First-principles data

Mg-Ta-Ru compound MgTaRu₂ [P4/mmm] by SevenNet-0 (machine-learned potential) => softest optical mode frequency at q = 0 (negative if unstable) 77.32 cm^-1
zirconium tungsten germanide (Zr₂WGe₆) [C222] by PET-OMat-S (machine-learned potential) => softest optical mode frequency at q = 0 (negative if unstable) 91.53 cm^-1
Zr-V-Mn compound ZrV₆Mn₂ [C2/m] by PBEsol => softest optical mode frequency at q = 0 (negative if unstable) 84.71 cm^-1
thallium rubidium tin oxide (TlRbSn₂O₃) [R-3m] by MACE-MPA-0 (machine-learned potential) => softest optical mode frequency at q = 0 (negative if unstable) -75.74 cm^-1
Ti-Cu-Al compound Ti₂CuAl₂ [R3m] by SevenNet-0 (machine-learned potential) => softest optical mode frequency at q = 0 (negative if unstable) 52.57 cm^-1
VWS₃Se [P3m1] by rVV10 => softest optical mode frequency at q = 0 (negative if unstable) 16.94 cm^-1
C7H4I2Se [P21/m] by r2SCAN+D3(BJ)-ATM => softest optical mode frequency at q = 0 (negative if unstable) 16.18 cm^-1
Ca-Cu-Ga-Al compound Ca₂CuGa₃Al₄ [P-4m2] by HSE06 => softest optical mode frequency at q = 0 (negative if unstable) 53.18 cm^-1
Ba₄YAsO₈ [Cmmm] by SevenNet-0 (machine-learned potential) => softest optical mode frequency at q = 0 (negative if unstable) 58.13 cm^-1
Rb₃SbTe₄ [I-43m] by PBEsol => softest optical mode frequency at q = 0 (negative if unstable) 26.50 cm^-1
K₄CdAsP [R3m] by PET-OMat-S (machine-learned potential) => softest optical mode frequency at q = 0 (negative if unstable) 40.88 cm^-1
Ag₅Se₂Cl [C2/m] by PBEsol (remark: doubtful: it relaxed to a cell whose proportions differ from the given one's by over 8%) => softest optical mode frequency at q = 0 (negative if unstable) -33.49 cm^-1
Co-Ni-Cu compound Co₄NiCu₃ [R-3m] by EAM (force field) => softest optical mode frequency at q = 0 (negative if unstable) 122.1 cm^-1
hafnium manganese iridium germanide (HfMnIrGe) [F-43m] by PBEsol => softest optical mode frequency at q = 0 (negative if unstable) 171.0 cm^-1
YZnIn [P63/mmc] by PET-MAD-S 1.6 (machine-learned potential) => softest optical mode frequency at q = 0 (negative if unstable) -84.03 cm^-1
Nb-Pt compound Nb₅Pt [C2/m] by PET-OMat-S (machine-learned potential) => softest optical mode frequency at q = 0 (negative if unstable) 98.57 cm^-1